First-principles data

Sr2Mg(OH)6 in P21/c
functional: r²SCAN
quadrupole coupling size (Mg): 7.66 MHz
highest NQR line (Mg): 2.15 MHz

CsHSeO3 in P-1, No. 2
functional: r²SCAN
quadrupole coupling size (H): 0.198 MHz
highest NQR line (H): 0.155 MHz
field gradient Vzz (Se): -38.2 ×10²¹ V/m²
field gradient's asymmetry (Se): 0.49

Eu(OH)At in Pnma
functional: r²SCAN
quadrupole coupling size (O): 7.81 MHz
highest NQR line (O): 2.34 MHz
field gradient Vzz (H): 4.40 ×10²¹ V/m²
field gradient's asymmetry (H): 0.01
quadrupole coupling size (H): 0.304 MHz
highest NQR line (H): 0.229 MHz

Sc3Zr3TiN8 in R-3m, No. 166
functional: r²SCAN
quadrupole coupling size (Zr): 14.7 MHz
highest NQR line (Zr): 4.40 MHz
field gradient Vzz (Ti): -0.20 ×10²¹ V/m²
field gradient's asymmetry (Ti): 0.00
quadrupole coupling size (Ti): 1.21 MHz
highest NQR line (Ti): 0.259 MHz

CsPaSe2Cl in P21/m
functional: r²SCAN+rVV10
quadrupole coupling size (Cl): 6.31 MHz
highest NQR line (Cl): 3.34 MHz

NiRuIr3 in P21/m, No. 11
functional: r²SCAN
quadrupole coupling size (Ru): 22.4 MHz
highest NQR line (Ru): 6.57 MHz

HfZnGa in P-6m2, No. 187
functional: r²SCAN
quadrupole coupling size (Zn): 5.19 MHz
highest NQR line (Zn): 1.56 MHz
field gradient Vzz (Ga): 5.58 ×10²¹ V/m²
field gradient's asymmetry (Ga): 0.00
quadrupole coupling size (Ga): 23.1 MHz
highest NQR line (Ga): 11.5 MHz

ScPd2Zn10 in Fmmm, No. 69
functional: r²SCAN
quadrupole coupling size (Pd): 105 MHz
highest NQR line (Pd): 29.3 MHz